SnSb₃ in R-3m, rhombohedral, substitutional silicon impurity at the antimony site, 1 in 24
functional: r²SCAN
substitution energy: 0.92 eV

La₃Pd₂NiSn₃ in P31m, trigonal, substitutional aluminum impurity at the tin site, 1 in 9
functional: r²SCAN
substitution energy: 0.36 eV